Simulation summary

Crystal & Symmetry & Functional & Result \\
\hline
Ba$_{3}$MgPt$_{2}$O$_{9}$ & P6$_{3}$/mmc & r2SCAN & mean on site force constant (Ba) 78 N/m; mean on site force constant (Mg) 131 N/m; mean on site force constant (Pt) 683 N/m; mean on site force constant (O) 169 N/m \\
YAgTe2 & P3m1 & r2SCAN+rVV10 & mean on site force constant (Ag) 46 N/m; mean on site force constant (Y) 89 N/m; mean on site force constant (Te) 94 N/m \\
NaMgAs & P4/nmm & r2SCAN & mean on site force constant (Na) 23 N/m; mean on site force constant (Mg) 95 N/m; mean on site force constant (As) 96 N/m \\
CaGe(SO$_{4}$)$_{3}$ & R3c & r2SCAN & mean on site force constant (Ca) 146 N/m; mean on site force constant (Ge) 387 N/m; mean on site force constant (S) 1260 N/m; mean on site force constant (O) 385 N/m \\
InSeS & P2$_{1}$/c & r2SCAN+rVV10 & mean on site force constant (In) 128 N/m; mean on site force constant (Se) 122 N/m; mean on site force constant (S) 114 N/m \\
AuSr2N & R-3m, #166 & r2SCAN & mean on site force constant (Sr) 95 N/m; mean on site force constant (Au) 29 N/m; mean on site force constant (N) 84 N/m \\
NbOI$_{2}$ & C2 & r2SCAN+rVV10 & mean on site force constant (Nb) 290 N/m; mean on site force constant (O) 185 N/m; mean on site force constant (I) 90 N/m \\
MgCr2Se4 & Fd-3m & r2SCAN & mean on site force constant (Mg) 97 N/m; mean on site force constant (Cr) 167 N/m; mean on site force constant (Se) 129 N/m \\